Calculated properties

According to r²SCAN+rVV10, the reaction La-O-H* + GaMe3 → La-O-GaMe2* + CH4 (next cycle's ligand exchange; following O-H* + LaCp3 → O-La(C5H5)2* + CpH and then O-La(C5H5)2* + H2O → O-La(C5H5)(OH)* + CpH and then O-La(C5H5)(OH)* + H2O → O-La(OH)2* + CpH; the grafted La is bonded to two O and two OH of the surface) on α-cristobalite SiO₂(101) slab with 4.9 single Si–OH groups per square nanometer of surface (cell area 1.63 nm²) (remark: the starting surface has a lower form) has an energy of the slab's highest occupied state with respect to vacuum prior to reaction of -7.07 eV, an E_LUMO − E_vac of the slab before reaction of -1.37 eV and a change in outward electric dipole moment per cell on forming the activated complex from the unreacted surface of 0.06 e Å.

According to r²SCAN+rVV10, the etch step (*N)SiF3 + HCl(g) → *NH + SiClF3(g) (HCl breaking the last Si-N back bond; once the site has reacted with 2 HF; the site also has a dative bond to *NH2) on NH₂/NH-terminated a-Si₃N₄ (4.3 NH₂ nm⁻², 4.3 NH nm⁻²) (pentacoordinate Si, starting bonds 1.61/1.61/1.63 Å to F and 1.73/2.15 Å to N, dissociation of the 1.73 Å bond, 1.16 nm² per cell) (remark: its edge-sharing tetrahedra may be unusually reactive; one patch of a glass that a learned potential made; one site of one small amorphous model; the surface is metastable, as it has a lower form) has a highest occupied orbital energy ε_HOMO of the slab relative to E_vac (post-step, any volatile product removed) of -4.64 eV, a vacuum-referenced energy of the slab's lowest unoccupied state after reaction and desorption of any volatile product of -0.78 eV and a change in outward dipole moment per cell after the reaction step and removal of any gaseous product, relative to the surface before the step of 0.18 e Å.